Simulation summary

| Crystal | Symmetry | Case | Functional | Result | observed |
|---|---|---|---|---|---|
| tetragonal cadmium diarsenide (CdAs₂) | I4₁22 | -1% equibiaxial strain in (110) | sX-LDA | calculated band gap 0.73 eV | unstrained CdAs2 (I4122): band gap 1.0 eV (298 K) |
| RhAuCu4 | Pmmm | +3% biaxial strain in the (001) plane | DFT (r2SCAN) | lattice constant a 2.846 Å; lattice constant b 3.492 Å; lattice constant c 8.008 Å; density 11.56 g/cm³; mean distance to the nearest neighbour 2.590 Å; shortest distance from Au to its first shell of neighbours 2.671 Å | - |